Calculated properties

Crystal & Space group & Case & Theory & Remark & Result \\
\hline
indium gallium zinc oxide (InGaZnO4) & P2/m, no. 10 & Li-vacancy pair (Li_Zn–Vac_O), with its cations ordered, on the O site with 3 In + 1 Zn neighbours at a mean 2.12 Å, net spin 0 μB at charge +1 and 1 μB at charge 0, in a metastable form at charge +1 & DFT (r2SCAN) & one charge is never the lowest (negative U); one charge would lose its carrier to a band; from an extrapolated curve; such barriers missed their lab check, and real ones can be far lower & Eb,n (classical, CC diagram, q = +1 before capture) 0.21 eV; activation barrier for capture of an electron at charge +1, Marcus model 0.22 eV; nonradiative hole capture barrier in the Marcus approximation, charge state 0 before capture 0.31 eV \\
clean Cu(111) & - & ordered monolayer of the phosphonic acid C4H11O3P (R-PO(OH)2 → RPO3* + H2, R = butyl), 5.21 molecules per nm², 2 per cell & rev-vdW-DF2 & not checked against measurements; includes a rearrangement of the surface; without spin, though the layer may be magnetic & energy change per molecule on reaction of the gas with the uncoated surface (negative if energy is released) -0.49 eV; ΔE_rxn per unit area (vs uncoated surface + gas, negative if exothermic) -2.6 eV/nm² \\
OH-terminated amorphous SiO2 (4.1 OH/nm²) & - & reaction O-H* + SiPh(OMe)3 → O-SiPh(OMe)2* + MeOH (first ligand exchange), 1.45 nm² cell & r2SCAN+rVV10 & not checked against measurements; one patch of a glass that a learned potential made & adsorption energy prior to reaction, negative for binding -1.46 eV; E_rxn (separated products vs. separated reactants) -0.93 eV; reaction energy at the most stable site found, from separated reactants to separated products -1.02 eV; reaction energy to the adsorbed product state, referenced to the separated reactants, before desorption -1.34 eV; energy required to desorb the gaseous product 0.41 eV \\
a-Al2O3 with a surface OH coverage of 7.2 per nm² & - & reaction [C4H9O3P]H* + Mo(NtBu)2(NMe2)2 → [C4H9O3P]Mo(NtBu)2(NMe2)* + HNMe2 (Mo(NtBu)2(NMe2)2 = bis(tert-butylimido)bis(dimethylamido)molybdenum) at a full inhibitor layer of butylphosphonic acid (bound by BuPO3H2 + OH* → PC4H10O3* + H2O; 5.4 per nm²), 1.11 nm² cell & r2SCAN+rVV10 & not checked against measurements; crowded by its periodic images; one patch of a glass that a learned potential made; the reference layer relaxed to a lower form; the slab has a lower form & activation energy Ea referenced to the adsorbed state 1.17 eV \\
bare W(110) & - & ordered monolayer of the amine C12H27N (R-NH2 → RNH2*, R = dodecyl), 4.04 molecules per nm², 2 per cell & r2SCAN+rVV10 on rev-vdW-DF2 geometries & this kind of calculation missed its lab check; such changes were mostly too negative & work-function modification Δϕ due to the coating -2.86 eV \\
parallel bilayer of MgCl2 on H-MoTe2 in AbA CaB stacking & - & sites lettered from the bottom, anions in capitals, strained to a common lattice & HSE06 on r2SCAN+rVV10 geometries & not checked against measurements & calculated band gap 1.44 eV \\
YF3(010) & - & ligand transfer F* + Hhfac → hfac* + HF, which hands hfac to a top Y atom (originally bonded to 8 F), 1.66 nm² cell & RPBE//r2SCAN+rVV10 & not checked against measurements & pre-reaction adsorption energy, negative for a bound state 0.50 eV; reaction energy to the adsorbed products, referenced to the separated reactants, excluding desorption 0.80 eV; overall reaction energy for the lowest-energy surface structure found, separated reactants to separated products 0.86 eV \\
Ru(C2H4)Cp(CO)2 adsorbed on Ru(0001) & - & - & optB88-vdW//rev-vdW-DF2 & the same calculation in rev-vdW-DF2 missed its lab check & formation energy referenced to solid Ru and gas-phase CH4, H2O and H2 7.46 eV \\
Ru2Al3 intermetallic & I4/mmm, no. 139 & Ru_Al-V_Al pair & DFT (r2SCAN) & this method missed its lab check on diffusion in compounds; its lowest form is Ru vacancy plus 2 × Ru on Al's site; uses lower magnetic states in which it wasn't relaxed & effective defect formation energy in the stoichiometric compound at 300 °C 3.75 eV \\
gas-phase dissociation C6H5F⁺ → Ph + F⁺ & - & parent molecule: fluorobenzene & ωB97M-V//ωB97X-D3(BJ) & not checked against measurements & dissociation energy at 0 K 13.93 eV \\
hydroxylated monoclinic HfO2(-111) surface (2.3 terminal OH/nm², 2.3 bridging OH/nm²) & - & N atom (bonded to 2 H and C, and to Hf of the surface) of intact adsorbed (3-aminopropyl)triethoxysilane, coverage 0.76 per nm² & r2SCAN ΔSCF on r2SCAN+rVV10 geometries & its lab check passed, but had no case like this; partly dissociated, with a bond stretched by over 18%; a bond of the surface opens & BE(N 1s) relative to E_vac of the surface prior to adsorption (single-line experimental calibration) 404.96 eV \\
zincblende AlAs & - & Cr in an interstitial position (Cr_i), with the pure elements as reservoirs & r2SCAN with HSE06 band edges & a lower state may be missing; not checked against measurements & E_form (EF at midgap) 1.62 eV; q minimizing the formation energy E_f(q) at EF = Eg/2 above the VBM 1 e \\
β-Si3N4 & - & Ge-on-N substitution (Ge_N), charge 0, spin 1/2, on the N site with 3 Si at a mean 1.73 Å, about C3h symmetry, nucleus: Si with 4 N at 1.71 to 1.74 Å, 3.98 Å from the atom with the most spin, mean of 6 alike & PBEsol on HSE06 geometries & this charge is never the stable one & ∫(ρ↑ − ρ↓) dV over the atom's Voronoi cell 0.001 electrons \\
adsorbed Al(C2H5)3 on Al-terminated RuAl(100) & - & - & detailed balance with unit sticking on r2SCAN+rVV10//rev-vdW-DF2 & the same calculation in rev-vdW-DF2 missed its lab check on binding energies & log10(k_des/s⁻¹) at 200 °C -0.1; log10(k_des/s⁻¹) at 300 °C 3.2; log10(k_des/s⁻¹) at 400 °C 5.6 \\
V_O near the interface of HfO2/SiO2 on Si0.75Ge0.25(001) pseudomorphically strained to Si & - & 0.3 Å into the Si0.75Ge0.25 from interface 1, the upper (001) face of Si0.75Ge0.25 against SiO2, total charge 0, reaction: among the atoms of Si-Si + HCl, a step that breaks Si-Si and O-H and forms Si-H and Si-H & DFT (r2SCAN) & one path at one site in one model; not checked against measurements & EIS relative to neutral site + HCl(g) -1.04 eV \\
Gd-doped, O-deficient tetragonal Hf0.5Zr0.5O2 (P42/nmc) with Gd on 6.25% of cation sites and compensating vacancies on 1.56% of O sites & - & clamped to the polar phase's (001) plane at +3% biaxial strain, in its own lowest orientation, one quasi-random Hf15Zr15Gd2O63 cell & r2SCAN+rVV10 & the tetragonal cell is distorted, and is tetragonal only on average & ECN of Gd 7.2; mean interatomic distance from Gd to its bonded neighbors 2.351 Å; ECN of Hf 6.4; mean interatomic distance from Hf to its bonded neighbors 2.138 Å; ECN of Zr 6.3; mean interatomic distance from Zr to its bonded neighbors 2.153 Å \\
P21/c monoclinic phase of HfO2 with Lu dopants on 6.25% of cation sites and Nb co-dopants on 6.25% & - & stress-free, one quasi-random Hf28Lu2Nb2O64 cell & hybrid DFT (HSE06) & - & mean static k value at fixed strain 17.9; smallest eigenvalue of the static εr tensor at zero strain change 14.8; intermediate principal value of the clamped static dielectric tensor 18.6; maximum principal static dielectric constant, strain-clamped 20.4 \\
N_O + H near the interface of amorphous Al2O3 on amorphous InGaZn4O7 & - & 6.4 Å into the amorphous InGaZn4O7 from interface 1 & hybrid DFT (HSE06) & one site in one model; the glass itself may hold the carrier; includes a wider rearrangement of the stack; its depth differs with its charge; this method missed its lab check & thermodynamic transition level ε(+4/+3) relative to the valence band maximum of amorphous InGaZn4O7 0.88 eV \\
4H-SiC & P63mc & Cl on C's site next to a vacancy of C, on the hexagonal site of C and the hexagonal site of C, net spin 1 μB at charge 0 and 0 μB at charge -1 & HSE06 + one-dimensional multiphonon theory & such values missed their lab check badly, and real capture can be far faster & electron capture cross section by direct multiphonon emission at 300 K for the defect in charge state 0 1.3e-14 cm²; electron capture cross section by direct multiphonon emission at 150 K for the defect in charge state 0 2e-14 cm²; electron capture cross section by direct multiphonon emission at 450 K for the defect in charge state 0 9.7e-15 cm²; nonradiative electron capture coefficient at 300 K, direct multiphonon emission, for a center initially in charge state 0 2.6e-07 cm³/s; Ea of the electron capture cross section around 300 K, defect initially in charge state 0 -0.02 eV \\
pristine GaAs (110) facet & - & C atom (bonded to H, N and C; one of 2 alike) of intact adsorbed pyridine, coverage 0.74 per nm² & PBEsol ΔSCF on r2SCAN+rVV10 geometries & not checked against measurements; less sure, as electrons probably drifted into a level that the hole pulls down & core-level C 1s binding-energy shift (relative to C bonded to H, N and C in gaseous pyridine) -0.47 eV \\
amorphous GaZnO_x (Ga/Zn = 1/1) & - & O atom (neighbours Ga at 1.84 Å (which has 4 O), Zn at 1.90 Å (3 O), Zn at 1.93 Å (4 O); 2.9 Å from the defect) at an O vacancy (charge +1; the missing O was bonded to 1 Ga and 2 Zn; nearest metals Ga at 1.6 Å, Zn at 1.9 Å, Zn at 1.9 Å, Zn at 3.4 Å and Zn at 3.5 Å) & HSE06 on r2SCAN geometries & a learned potential made the glass; this form is never the stable one in HSE06 & site-projected s spin magnetisation (PAW sphere) 0.006 electrons; spin-up minus spin-down p occupancy of the atom's PAW sphere 0.028 electrons \\
isolated neutral I–Hg diatomic system & - & lowest electronic state found, spin-unrestricted & scalar-relativistic r2SCAN & - & mean-square total spin ⟨S²⟩ at a distance of 2.6 Å 0.76 \\
TiN(100) (clean surface) & - & reaction NMe3 → C3H8N* + H* (by C-H scission, on the surface's metal atoms; NMe3 = trimethylamine), 1.16 nm² cell & r2SCAN+rVV10 & not checked against measurements & reaction energy to the adsorbed products, relative to the separated reactants -0.38 eV \\
borophosphosilicate glass (Si28B6P4O75, B:P:Si = 3:2:14) & - & reaction B-O + H2O → B-OH + H-O of one molecule with one B-O bond, at one 1.35 Å bond picked as typical, with the attacked B bonded to 3 O, and the leaving O to 1 B and 1 Si at an angle of 142° to the bond & r2SCAN+rVV10 & the glass is a bond-switching model & ZPE(pre-reaction complex) − ZPE(free molecule) − ZPE(empty glass) 0.09 eV; change in zero-point energy from the isolated gas molecule and empty glass to the transition state 0.00 eV; ZPE-corrected minus uncorrected reaction energy (both measured from the free gas and the empty glass) 0.11 eV \\
isolated neutral Li–Cr diatomic system & - & lowest electronic state found, head-on collision, by centre-of-mass energy & scalar-relativistic Hartree-Fock & not checked against measurements & closest-approach distance at 1 eV 1.994 Å; closest-approach distance at 3 eV 1.608 Å; closest-approach distance at 10 eV 1.194 Å; closest-approach distance at 30 eV 0.904 Å; closest-approach distance at 100 eV 0.629 Å; closest-approach distance at 300 eV 0.4198 Å \\
gas-phase dissociative electron attachment e⁻ + TiCp2Me → TiCp2 + CH3⁻ & - & - & PBE0-D3(BJ)//ωB97X-D3(BJ) & not checked against measurements & minimum energy thermochemically required for the reaction at 0 K 2.13 eV \\
amorphous In-Ga-Zn oxide (In:Ga:Zn = 5:1:6) & - & O atom (bonded to 1 In, 1 Ga and 2 Zn; 2.83 Å from the defect) at interstitial H (charge -1; as a hydroxyl; nearest metals Zn at 2.4 Å, Zn at 2.5 Å, Zn at 2.5 Å, Ga at 2.7 Å and In at 2.8 Å) & HSE06 on r2SCAN geometries & such values missed their lab check; a learned potential made the glass; it may ionize in a larger cell; metals trap two of the electrons, and in HSE06 such forms are almost never as stable as charge +1; includes a lasting rearrangement of the glass & nuclear quadrupole coupling constant C_Q of ¹⁷O -1.83 MHz \\
gaseous NiOF & - & name: fluorooxonickel & B2GP-PLYP-D3(BJ)//ωB97X-D3(BJ) & not checked against measurements; the double hybrid and the other functionals disagree & vertical ionization potential 12.71 eV \\
the aqueous cleavage of the Si-N bond of Si(NH2)2(OH)-NHSiH3 (a cluster model of silicon nitride) by HF with HCl & - & 3 further explicit waters, etchant at 1 mol/L, its parts already together, associative path & ωB97M-V/SMD//B3LYP-D4 & this method missed its lab check & complexation free energy at 25 °C (reactant complex minus separated reactants) -25.0 kJ/mol; free energy of the Si–F bond-forming transition state TS1 relative to the isolated reactants at 25 °C -14.0 kJ/mol; ΔG of the first intermediate (adduct) vs. separated reactants at 25 °C -111.2 kJ/mol; Gibbs free energy change from the separated reactants to the second intermediate, an adduct, at 25 °C -98.1 kJ/mol; ΔG(INT3, adduct) vs. separated reactants at 25 °C -74.7 kJ/mol; ΔG‡ of TS4 measured from the separated reactants at 25 °C (step with 2 H transfers) -66.0 kJ/mol \\
(50-52) twin in WC-type TaN & - & - & DFT (r2SCAN) & not checked against measurements; a lower structure may exist & ideal fracture energy referenced to plain, relaxed crystal surfaces 3.39 J m-2 \\
reaction Co(tmeda)Cl2* → Co(CH3N(CH3)CH2CHN(CH3)CH3)Cl2* + H* on Al/Co-terminated CoAl(110) & - & tmeda: tetramethylethylenediamine & optB88-vdW//rev-vdW-DF2 & the same calculation in rev-vdW-DF2 missed its lab check & forward barrier Ea,fwd, referenced to the adsorbed reactant 1.83 eV; apparent activation energy relative to the gas-phase reactant -0.21 eV \\
reaction AlH(N(CH3)2)2* → Al(N(CH3)2)2* + H* on Al-terminated θ-CuAl2(001) & - & - & optB88-vdW//rev-vdW-DF2 & the same calculation in rev-vdW-DF2 missed its lab check & forward barrier Ea,fwd, referenced to the adsorbed reactant 0.81 eV; apparent activation energy relative to the gas-phase reactant -1.93 eV \\